First-principles data

[rVV10] hexagonal titanium disulfide [P6₃mc, hexagonal], (0001) plane strained biaxially by +2.4%, remaining dimensions unchanged: calculated direct gap E_g,dir = 0.446 eV
[LDA] RbCdClBr2 [P21/m], -1.5% biaxial strain in the (001) plane: energy difference ΔE with respect to the unstrained lattice = 1.265 meV/atom, ⟨σ_∥⟩ (tension positive) = -0.460 GPa